{"formula": "β-Si3N4(0001) terminated with 6.0 NH2 and 6.0 NH groups per nm²", "case": "reaction N-SiH2Cl* + H → N-SiH2* + HCl (ligand's removal by a hydrogen atom; following N-H* + SiH2Cl2 → N-SiH2Cl* + HCl; the grafted Si is bonded to one NH of the surface), 1.50 nm² cell", "xc": "HSE06-D3(BJ)//r²SCAN+rVV10", "remark": "not checked against measurements; a lower path may exist", "activation energy from the adsorbed state [eV]": 0.73, "transition-state energy relative to the separated reactants [eV]": 0.68, "activation energy of the reverse reaction starting from the adsorbed products [eV]": 0.40, "energetic span of the reaction path, desorption included (largest rise from any state to a later one) [eV]": 0.73}
{"formula": "(0001) face of 4H-SiC with one hydrogen atom bonded to every surface silicon atom", "case": "etch step (*C)3Si• + Br2(g) → (*C)3SiBr + Br(g) (the dangling bond taking Br from Br2), 0.98 nm² cell", "xc": "r²SCAN+rVV10", "remark": "this method missed its lab check on barriers; no saddle was found; on the hexagonally stacked one of this polytype's two terraces; semilocal DFT tends to lower or remove radicals' barriers", "activation barrier with respect to the path's initial configuration [eV]": 0.00, "overall reaction barrier, taken as the greatest climb from any state to a later one on the energy profile including desorption [eV]": 0.35}
{"formula": "Na2Si2O5 (amorphous)", "case": "reaction Na-O + NH3 → Na-NH2 + H-O of one molecule with one Na-O bond, at the bond with the lowest transition state found", "xc": "r²SCAN on r²SCAN+rVV10 geometries", "remark": "barely checked against measurements; a learned potential made the glass; probably about 0.2 eV too low, to judge by coupled cluster on molecules; the search is unsure in glasses with a metal", "transition-state energy above the molecule's lowest state beside the bond [eV]": 0.99}
{"formula": "α-cristobalite SiO2(101) with surface densities of 2.4 × 10^14 cm⁻² OSiMe3 and 2.4 × 10^14 cm⁻² OH", "case": "etch step (*O)Si(CH3)3 + HF(g) + H2O(g) → (*O)SiF(CH3)2 + CH4(g) + H2O(g) (HF replacing CH3, with H2O as the proton's relay), 1.63 nm² cell", "xc": "HSE06-D3(BJ)//r²SCAN+rVV10", "remark": "r2SCAN+rVV10 missed its lab check on barriers; a higher saddle may lie on the way", "activation energy from the adsorbed state [eV]": 2.59, "transition-state energy relative to the separated reactants [eV]": 1.24, "Ea,rev (from the adsorbed products) [eV]": 3.45}
{"formula": "otherwise clean GaN(10-10), with one Sc atom in the nearest like top site that isn't bonded to the site", "case": "reaction H* + H* → H2(g) (recombinative desorption) at two bonded surface atoms (Ga-H and N-H), 1.32 nm² cell", "xc": "r²SCAN+rVV10", "remark": "this method missed its lab check on barriers", "activation energy barrier (Ea) [eV]": 2.46, "activation energy of the reverse reaction starting from the adsorbed products [eV]": 0.76}
{"formula": "Nb2O5 (amorphous)", "case": "reaction Nb-O + HF → Nb-F + H-O of one molecule with one Nb-O bond, at one 2 Å bond picked as typical, with the attacked Nb bonded to 6 O, and the leaving O to 2 Nb at an angle of 163° to the bond", "xc": "r²SCAN on r²SCAN+rVV10 geometries", "remark": "barely checked against measurements; a learned potential made the glass; other bonds change too; probably about 0.2 eV too low, to judge by coupled cluster on molecules; the search is unsure in glasses with a metal; includes the molecule's move from another atom, where it may react more easily; the attacked bond doesn't fully break", "transition-state energy above the molecule's lowest state beside the bond [eV]": 1.07}
{"formula": "Br-Ge(100) surface (2×1, 1 Br on each dimer atom)", "case": "etch step (*Ge)GeBr3 + HCl(g) → *GeH + GeBr3Cl(g) (HCl breaking the last Ge-Ge back bond; once the site has reacted with 2 Br2), 1.28 nm² cell", "xc": "r²SCAN+rVV10", "remark": "this method missed its lab check on barriers; a barrierless path may exist; a higher saddle may lie on the way; includes the strain of a crowded layer; other bonds change too; the saddle covers only a later part of the step", "activation barrier with respect to the path's initial configuration [eV]": 0.83, "transition-state energy relative to the separated reactants [eV]": -0.32}
{"formula": "hydroxylated α-Al2O3(0001), with 15.3 bridging OH per nm²", "case": "reaction O-H* + NbF5 → O-NbF4* + HF (first ligand exchange), 1.37 nm² cell", "xc": "HSE06-D3(BJ)//r²SCAN+rVV10", "remark": "r2SCAN+rVV10 missed its lab check on barriers; other bonds change too", "activation energy from the adsorbed state [eV]": 0.78}
{"formula": "H-covered GaP(001)-2×2", "case": "reaction Ga(CH3)3(g) + H* → Ga(CH3)2* + CH4(g) (exchange with a surface group; the molecule's C atom bonds to the surface group's H atom, and the rest of the molecule stays on the surface) at a surface P atom, one H on each dimer, 1.18 nm² cell", "xc": "ωB97M-V//r²SCAN+rVV10", "remark": "not checked against measurements", "activation energy from the adsorbed state [eV]": 1.23, "transition-state energy relative to the separated reactants [eV]": 0.33, "energetic span of the reaction path, desorption included (largest rise from any state to a later one) [eV]": 1.23}
{"formula": "bare (-111) surface of monoclinic HfO2", "case": "etch step Cl2(g) → Cl (on 1 Hf and 1 O) + Cl (on 1 Hf), with the surface's Hf-O parted (Cl2 breaking its Cl-Cl bond), 1.31 nm² cell", "xc": "r²SCAN+rVV10", "remark": "not checked against measurements; a higher saddle may lie on the way; the saddle covers only a later part of the step", "activation energy from the adsorbed state [eV]": 0.16, "transition-state energy relative to the separated reactants [eV]": -0.61}
{"formula": "otherwise bare Si(001)-2×1 with one Ge atom in the nearest like top site that isn't bonded to the site", "case": "reaction SiH2Cl* → SiHCl* + H* (decomposition of an adsorbed fragment; the group's H moves to a surface Si atom that is three or more bonds from its site, and its Si atom bonds to a surface Ge atom that is two bonds from its site) at the two atoms of one dimer (Si-SiH2Cl and Si-Cl), 2.36 nm² cell", "xc": "rev-vdW-DF2//r²SCAN+rVV10", "remark": "r2SCAN+rVV10 missed its lab check on barriers; a bare dimer is flat rather than buckled in some state; a spin crossing wasn't calculated; a structure isn't fully relaxed; the reference surface relaxed to a lower form", "activation energy barrier (Ea) [eV]": 1.12}
{"formula": "Si2N2O (amorphous)", "case": "reaction Si-O + CH3OH → Si-OCH3 + H-O of one molecule with one Si-O bond, at the bond with the lowest transition state found", "xc": "PBE0-D3(BJ) on r²SCAN+rVV10 geometries", "remark": "barely checked against measurements; a learned potential made the glass; probably about 0.2 eV too low, to judge by coupled cluster on molecules; the attacked bond doesn't fully break", "transition-state energy above the molecule's lowest state beside the bond [eV]": 0.57}